Within AM05, Al6As5N (space group P31m) (remark: doubtful: it includes the strain energy of another functional's geometry) is found to have a ΔE_mix vs. P63mc AlN and P63mc AlAs of 105.0 meV per atom.